First-principles data

DFT (r2SCAN) predicts that hexagonal LaPt2B (P6_222) (r2SCAN-relaxed structure) has a product ρλ of resistivity and mean free path (constant mean free path, along a) of 35.7 ×10⁻¹⁶ Ω m², a product ρλ of resistivity and mean free path (constant mean free path, along c) of 22.1 ×10⁻¹⁶ Ω m² and a product ρλ of resistivity and mean free path (constant mean free path, from the conductivity's mean over directions) of 29.6 ×10⁻¹⁶ Ω m².

DFT (PBEsol) gives ε-Ti2N (P42/mnm) (r2SCAN structure) a product ρλ of resistivity and mean free path (constant mean free path, along a) of 19.4 ×10⁻¹⁶ Ω m², a product ρλ of resistivity and mean free path (constant mean free path, along c) of 7.54 ×10⁻¹⁶ Ω m² and a product ρλ of resistivity and mean free path (constant mean free path, from the conductivity's mean over directions) of 12.7 ×10⁻¹⁶ Ω m².

hybrid DFT (HSE06) gives monoclinic Ba3Cd2Sb4 (C2/m) (r²SCAN geometry, b < c < a setting) (remark: without dispersion, so weakly bound layers or chains may lie too far apart; its Fermi surface is small, so slight doping could change this greatly; this method found a gap on its coarse mesh, which may be false) a product ρλ of resistivity and mean free path (constant mean free path, from the conductivity's mean over directions) of 324 ×10⁻¹⁶ Ω m².

hybrid DFT (HSE06) gives Ca2Pd2Cd (Immm) (r2SCAN structure, axes a < b < c) a product ρλ of resistivity and mean free path (constant mean free path, along a) of 10.4 ×10⁻¹⁶ Ω m², a product ρλ of resistivity and mean free path (constant mean free path, along b) of 15.9 ×10⁻¹⁶ Ω m², a product ρλ of resistivity and mean free path (constant mean free path, along c) of 17.8 ×10⁻¹⁶ Ω m² and a product ρλ of resistivity and mean free path (constant mean free path, from the conductivity's mean over directions) of 13.9 ×10⁻¹⁶ Ω m².

r²SCAN with spin–orbit coupling predicts that orthorhombic K3Au5In (Imma) (after r2SCAN structural relaxation, unit cell with a < c < b) has a product ρλ of resistivity and mean free path (constant mean free path, along a) of 28.1 ×10⁻¹⁶ Ω m², a product ρλ of resistivity and mean free path (constant mean free path, along b) of 52.8 ×10⁻¹⁶ Ω m², a product ρλ of resistivity and mean free path (constant mean free path, along c) of 51.9 ×10⁻¹⁶ Ω m² and a product ρλ of resistivity and mean free path (constant mean free path, from the conductivity's mean over directions) of 40.7 ×10⁻¹⁶ Ω m².

DFT (PBEsol) predicts that orthorhombic YPd2Si (Pnma) (DFT structure at the r2SCAN level, a axis longest and c shortest) has a product ρλ of resistivity and mean free path (constant mean free path, along a) of 30.8 ×10⁻¹⁶ Ω m², a product ρλ of resistivity and mean free path (constant mean free path, along b) of 19.9 ×10⁻¹⁶ Ω m², a product ρλ of resistivity and mean free path (constant mean free path, along c) of 47.5 ×10⁻¹⁶ Ω m² and a product ρλ of resistivity and mean free path (constant mean free path, from the conductivity's mean over directions) of 28.9 ×10⁻¹⁶ Ω m².

DFT (PBEsol) gives monoclinic TaPt3 (P2_1/m) (relaxed using the r2SCAN functional, a the shortest axis and c the longest) a product ρλ of resistivity and mean free path (constant mean free path, from the conductivity's mean over directions) of 27.5 ×10⁻¹⁶ Ω m².

LAK predicts that cubic NiH (Fm-3m) (r2SCAN-relaxed structure) has a product ρλ of resistivity and mean free path (constant mean free path) of 6.95 ×10⁻¹⁶ Ω m².

LAK gives CsCl-type ScAu (r2SCAN-relaxed structure) (remark: the lattice has imaginary phonons at 295 K in one or more functionals) a product ρλ of resistivity and mean free path (constant mean free path) of 9.48 ×10⁻¹⁶ Ω m².

TASK predicts that C14 ReBe2 (remark: not checked against measurements) has a product ρλ of resistivity and mean free path (constant mean free path, along a) of 11.0 ×10⁻¹⁶ Ω m², a product ρλ of resistivity and mean free path (constant mean free path, along c) of 7.49 ×10⁻¹⁶ Ω m² and a product ρλ of resistivity and mean free path (constant mean free path, averaged over directions) of 9.53 ×10⁻¹⁶ Ω m².

r²SCAN with spin–orbit coupling gives cubic Li2MgPb (Fm-3m) (r2SCAN-relaxed structure) a product ρλ of resistivity and mean free path (constant mean free path) of 20.0 ×10⁻¹⁶ Ω m².

hybrid DFT (HSE06) predicts that CaPt5 (P6/mmm) (remark: not checked against measurements) has a product ρλ of resistivity and mean free path (constant mean free path, along a) of 14.1 ×10⁻¹⁶ Ω m², a product ρλ of resistivity and mean free path (constant mean free path, along c) of 8.25 ×10⁻¹⁶ Ω m² and a product ρλ of resistivity and mean free path (constant mean free path, averaged over directions) of 11.4 ×10⁻¹⁶ Ω m².

hybrid DFT (HSE06) gives K4P3 (Cmcm) (r2SCAN structure, axes a < b < c) (remark: without dispersion, so weakly bound layers or chains may lie too far apart) a product ρλ of resistivity and mean free path (constant mean free path, along a) of 28.8 ×10⁻¹⁶ Ω m², a product ρλ of resistivity and mean free path (constant mean free path, along b) of 1660 ×10⁻¹⁶ Ω m², a product ρλ of resistivity and mean free path (constant mean free path, along c) of 272 ×10⁻¹⁶ Ω m² and a product ρλ of resistivity and mean free path (constant mean free path, from the conductivity's mean over directions) of 76.9 ×10⁻¹⁶ Ω m².

DFT (r2SCAN) gives orthorhombic SrNiIn4 (Cmcm) (after r2SCAN structural relaxation, unit cell with a < c < b) a product ρλ of resistivity and mean free path (constant mean free path, along a) of 12.0 ×10⁻¹⁶ Ω m², a product ρλ of resistivity and mean free path (constant mean free path, along b) of 23.4 ×10⁻¹⁶ Ω m², a product ρλ of resistivity and mean free path (constant mean free path, along c) of 17.4 ×10⁻¹⁶ Ω m² and a product ρλ of resistivity and mean free path (constant mean free path, from the conductivity's mean over directions) of 16.3 ×10⁻¹⁶ Ω m².

LAK predicts that rhombohedral Y2Zn17 (R-3m) (r2SCAN-relaxed structure) has a product ρλ of resistivity and mean free path (constant mean free path, along a) of 20.4 ×10⁻¹⁶ Ω m², a product ρλ of resistivity and mean free path (constant mean free path, along c) of 19.4 ×10⁻¹⁶ Ω m² and a product ρλ of resistivity and mean free path (constant mean free path, from the conductivity's mean over directions) of 20.0 ×10⁻¹⁶ Ω m².

LAK gives cubic CuIr2S4 (r2SCAN-relaxed structure) a product ρλ of resistivity and mean free path (constant mean free path) of 24.3 ×10⁻¹⁶ Ω m².

DFT (r2SCAN) predicts that C14 YOs2 (P6_3/mmc) (r2SCAN-relaxed structure) has a product ρλ of resistivity and mean free path (constant mean free path, along a) of 12.7 ×10⁻¹⁶ Ω m², a product ρλ of resistivity and mean free path (constant mean free path, along c) of 7.78 ×10⁻¹⁶ Ω m² and a product ρλ of resistivity and mean free path (constant mean free path, from the conductivity's mean over directions) of 10.5 ×10⁻¹⁶ Ω m².

DFT (PBEsol) predicts that monoclinic Pd13Ga5 (C2/m) (r²SCAN geometry, b < c < a setting) has a product ρλ of resistivity and mean free path (constant mean free path, from the conductivity's mean over directions) of 22.2 ×10⁻¹⁶ Ω m².

LAK predicts that SrAu2In2 (Pnma) (r2SCAN structure, axes b < a < c) has a product ρλ of resistivity and mean free path (constant mean free path, along a) of 24.2 ×10⁻¹⁶ Ω m², a product ρλ of resistivity and mean free path (constant mean free path, along b) of 14.7 ×10⁻¹⁶ Ω m², a product ρλ of resistivity and mean free path (constant mean free path, along c) of 28.7 ×10⁻¹⁶ Ω m² and a product ρλ of resistivity and mean free path (constant mean free path, from the conductivity's mean over directions) of 20.8 ×10⁻¹⁶ Ω m².

TASK predicts that fluorite-type AuGa2 (remark: not checked against measurements) has a product ρλ of resistivity and mean free path (constant mean free path) of 11.1 ×10⁻¹⁶ Ω m².

DFT (PBEsol) predicts that C14 LaOs2 (r2SCAN-relaxed structure) has a product ρλ of resistivity and mean free path (constant mean free path, along a) of 11.7 ×10⁻¹⁶ Ω m², a product ρλ of resistivity and mean free path (constant mean free path, along c) of 12.2 ×10⁻¹⁶ Ω m² and a product ρλ of resistivity and mean free path (constant mean free path, from the conductivity's mean over directions) of 11.9 ×10⁻¹⁶ Ω m².

hybrid DFT (HSE06) predicts that HfWSi (Pnma) (r2SCAN structure, axes b < a < c) has a product ρλ of resistivity and mean free path (constant mean free path, along a) of 17.7 ×10⁻¹⁶ Ω m², a product ρλ of resistivity and mean free path (constant mean free path, along b) of 31.1 ×10⁻¹⁶ Ω m², a product ρλ of resistivity and mean free path (constant mean free path, along c) of 21.9 ×10⁻¹⁶ Ω m² and a product ρλ of resistivity and mean free path (constant mean free path, from the conductivity's mean over directions) of 22.3 ×10⁻¹⁶ Ω m².

LAK gives hexagonal Nb3Te4 (P6_3/m) (r2SCAN-relaxed structure) (remark: without dispersion, so weakly bound layers or chains may lie too far apart) a product ρλ of resistivity and mean free path (constant mean free path, along a) of 435 ×10⁻¹⁶ Ω m², a product ρλ of resistivity and mean free path (constant mean free path, along c) of 17.3 ×10⁻¹⁶ Ω m² and a product ρλ of resistivity and mean free path (constant mean free path, from the conductivity's mean over directions) of 48.2 ×10⁻¹⁶ Ω m².

DFT (PBEsol) predicts that YPtSi (Pnma) (r2SCAN structure, axes b < a < c) has a product ρλ of resistivity and mean free path (constant mean free path, along a) of 22.0 ×10⁻¹⁶ Ω m², a product ρλ of resistivity and mean free path (constant mean free path, along b) of 10.8 ×10⁻¹⁶ Ω m², a product ρλ of resistivity and mean free path (constant mean free path, along c) of 21.9 ×10⁻¹⁶ Ω m² and a product ρλ of resistivity and mean free path (constant mean free path, from the conductivity's mean over directions) of 16.4 ×10⁻¹⁶ Ω m².

r²SCAN with spin–orbit coupling predicts that tetragonal Pt5AgP (P4/mmm) (r2SCAN-relaxed structure) (remark: the lattice has imaginary phonons at 295 K in one or more functionals) has a product ρλ of resistivity and mean free path (constant mean free path, along a) of 10.5 ×10⁻¹⁶ Ω m², a product ρλ of resistivity and mean free path (constant mean free path, along c) of 11.3 ×10⁻¹⁶ Ω m² and a product ρλ of resistivity and mean free path (constant mean free path, from the conductivity's mean over directions) of 10.8 ×10⁻¹⁶ Ω m².

DFT (r2SCAN) predicts that monoclinic Zr2Cu (C2/m) (r²SCAN geometry, b < c < a setting) has a product ρλ of resistivity and mean free path (constant mean free path, from the conductivity's mean over directions) of 15.6 ×10⁻¹⁶ Ω m².

r²SCAN with spin–orbit coupling predicts that Cu3Au-type TaIr3 (r2SCAN-relaxed structure) has a product ρλ of resistivity and mean free path (constant mean free path) of 14.4 ×10⁻¹⁶ Ω m².

r²SCAN with spin–orbit coupling predicts that YMgGa (P-62m) (r2SCAN structure) has a product ρλ of resistivity and mean free path (constant mean free path, along a) of 175 ×10⁻¹⁶ Ω m², a product ρλ of resistivity and mean free path (constant mean free path, along c) of 58.6 ×10⁻¹⁶ Ω m² and a product ρλ of resistivity and mean free path (constant mean free path, from the conductivity's mean over directions) of 105 ×10⁻¹⁶ Ω m².

hybrid DFT (HSE06) predicts that orthorhombic CaGa (Cmcm) (after r2SCAN structural relaxation, unit cell with a < c < b) (remark: the lattice has imaginary phonons at 295 K in one or more functionals) has a product ρλ of resistivity and mean free path (constant mean free path, along a) of 9.57 ×10⁻¹⁶ Ω m², a product ρλ of resistivity and mean free path (constant mean free path, along b) of 34.1 ×10⁻¹⁶ Ω m², a product ρλ of resistivity and mean free path (constant mean free path, along c) of 32.9 ×10⁻¹⁶ Ω m² and a product ρλ of resistivity and mean free path (constant mean free path, from the conductivity's mean over directions) of 18.3 ×10⁻¹⁶ Ω m².

hybrid DFT (HSE06) predicts that cubic Ni2Zn3Ge (Fd-3m) (r2SCAN-relaxed structure) has a product ρλ of resistivity and mean free path (constant mean free path) of 13.2 ×10⁻¹⁶ Ω m².

r²SCAN with spin–orbit coupling gives tetragonal La2MgNi2 (P4/mbm) (r2SCAN-relaxed structure) a product ρλ of resistivity and mean free path (constant mean free path, along a) of 20.2 ×10⁻¹⁶ Ω m², a product ρλ of resistivity and mean free path (constant mean free path, along c) of 14.1 ×10⁻¹⁶ Ω m² and a product ρλ of resistivity and mean free path (constant mean free path, from the conductivity's mean over directions) of 17.7 ×10⁻¹⁶ Ω m².

LAK predicts that C40 NbSi2 (P6_222) (r2SCAN-relaxed structure) has a product ρλ of resistivity and mean free path (constant mean free path, along a) of 20.0 ×10⁻¹⁶ Ω m², a product ρλ of resistivity and mean free path (constant mean free path, along c) of 20.5 ×10⁻¹⁶ Ω m² and a product ρλ of resistivity and mean free path (constant mean free path, from the conductivity's mean over directions) of 20.2 ×10⁻¹⁶ Ω m².